Computed values

According to r²SCAN, GaRuNiV (I-4m2, no. 119) has a compression modulus of 228 GPa.

According to r²SCAN, Hf2ZrAu4Sn4 (I-42m) has a compression modulus of 105 GPa.